DFT results

Formula	Space group	Functional	Formation energy [eV per atom]
CdPb2Br6	#162	rev-vdW-DF2	-1.11
AlZn2NaSe4	#40	DFT (PBEsol)	-0.73